Cu₆NiCo(112̄0) surface in P3m1, 5.0 Å film | HSE06 hybrid DFT | electron work function: 4.32 eV
Cr₆ZrGe₆(101̄1) surface in P6/mmm, 3.8 Å film | r2SCAN meta-GGA | electron work function: 4.66 eV
RuNbGe(112̄0) surface in P6̄m2, 4.2 Å film | DFT (PBEsol) | electron work function: 4.59 eV
AlZnTi₂(110) surface in P4/mmm, 9.9 Å film | r2SCAN meta-GGA | electron work function: 4.04 eV